{"compound": "Nb2CSb MAX phase", "method": "GGA-PBEsol", "energy of formation [eV/atom]": -0.50}
{"compound": "KRhSe2", "space_group": "R-3m, No. 166", "method": "GGA-PBEsol", "energy of formation [eV/atom]": -0.73}
{"compound": "AuCd2AlS4", "space_group": "I-42m", "method": "GGA-PBEsol", "energy of formation [eV/atom]": -0.63}
{"compound": "V3PdN", "space_group": "Pm-3m", "method": "RPA@r²SCAN", "energy of formation [eV/atom]": -0.67}
{"compound": "HfZr3C2As2", "space_group": "P3m1, No. 156", "method": "r²SCAN+rVV10", "remark": "doubtful: it includes the strain energy of another functional's geometry", "energy of formation [eV/atom]": -1.18}
{"compound": "CsTlSe", "space_group": "C2/m", "method": "r²SCAN", "energy of formation [eV/atom]": -0.92}
{"compound": "SrS3 (strontium trisulfide)", "space_group": "Pc, No. 7", "method": "LDA", "remark": "doubtful: it includes the strain energy of another functional's geometry", "energy of formation [eV/atom]": -1.18}
{"compound": "Mg3BeN2O", "space_group": "P4/mmm", "method": "r²SCAN", "energy of formation [eV/atom]": -1.49}
{"compound": "Hf2SnGeO8", "space_group": "I-4m2, No. 119", "method": "LDA", "remark": "doubtful: it includes the strain energy of another functional's geometry", "energy of formation [eV/atom]": -2.84}
{"compound": "InBNAs", "space_group": "R3m, No. 160", "method": "OFR2", "energy of formation [eV/atom]": -0.21}
{"compound": "LiCdN", "space_group": "R3m, No. 160", "method": "LDA", "energy of formation [eV/atom]": -0.45}
{"compound": "RuPdCuGa", "space_group": "Pmmm, No. 47", "method": "GGA-PBEsol", "energy of formation [eV/atom]": -0.21}
{"compound": "AgPdSn", "space_group": "R-3m, No. 166", "method": "PET-OMAD-S (machine-learned potential)", "energy of formation [eV/atom]": -0.23}
{"compound": "SrPdP", "space_group": "P63/mmc, No. 194", "method": "PET-OMAD-S (machine-learned potential)", "energy of formation [eV/atom]": -1.03}
{"compound": "Li3AgCl4", "space_group": "I-42m, No. 121", "method": "MACE-MPA-0 (machine-learned potential)", "energy of formation [eV/atom]": -1.59}
{"compound": "SrAgSeCl", "space_group": "P4/nmm, No. 129", "method": "GGA-PBEsol", "energy of formation [eV/atom]": -1.44}
{"compound": "Pb2SnS2Se", "space_group": "I4/mmm", "method": "r²SCAN", "energy of formation [eV/atom]": -0.58}
{"compound": "SnSTe", "space_group": "F-43m, No. 216", "method": "LDA", "remark": "doubtful: it includes the strain energy of another functional's geometry", "energy of formation [eV/atom]": -0.27}
{"compound": "Mg6LaZr", "space_group": "P4/mmm, No. 123", "method": "BLYP", "energy of formation [eV/atom]": -0.01}
{"compound": "HgAg2SiTe4", "space_group": "I-42m, No. 121", "method": "GGA-PBEsol", "energy of formation [eV/atom]": -0.06}
{"compound": "Mo3N2", "space_group": "R-3m, No. 166", "method": "LDA", "energy of formation [eV/atom]": -0.71}
{"compound": "Y6Ge3SeS2", "space_group": "C2/m", "method": "GGA-PBEsol", "energy of formation [eV/atom]": -1.52}
{"compound": "LuAuSi", "space_group": "P63mc, No. 186", "method": "vdW-DF2", "remark": "doubtful: it includes the strain energy of another functional's geometry", "energy of formation [eV/atom]": -0.45}
{"compound": "CoB2O4 (cobalt metaborate)", "space_group": "C2/c, No. 15", "method": "HSE", "remark": "not the ground state", "energy of formation [eV/atom]": -2.24}
{"compound": "Ca2HgNBi", "space_group": "P4/mmm, No. 123", "method": "TM", "energy of formation [eV/atom]": -0.59}
{"compound": "BePbS2", "space_group": "Pmc21", "method": "GGA-PBEsol", "energy of formation [eV/atom]": -0.67}
{"compound": "Ca2Zn3S4Se", "space_group": "I-4m2, No. 119", "method": "HSE", "energy of formation [eV/atom]": -1.31}
{"compound": "TaMo2", "space_group": "Fd-3m", "method": "r²SCAN", "energy of formation [eV/atom]": 0.04}
{"compound": "FrAgS", "space_group": "Cmcm, No. 63", "method": "rMS-RPBEl", "energy of formation [eV/atom]": -0.67}
{"compound": "Rh3Sb", "space_group": "I4/mmm", "method": "HSE", "energy of formation [eV/atom]": -0.38}
{"compound": "AgIn3Sb2Te2", "space_group": "P-4m2, No. 115", "method": "PET-OMAD-S+D3(BJ) (machine-learned potential)", "energy of formation [eV/atom]": -0.04}
{"compound": "BeMg2CdTe4", "space_group": "Cm, No. 8", "method": "GGA-PBEsol", "energy of formation [eV/atom]": -0.55}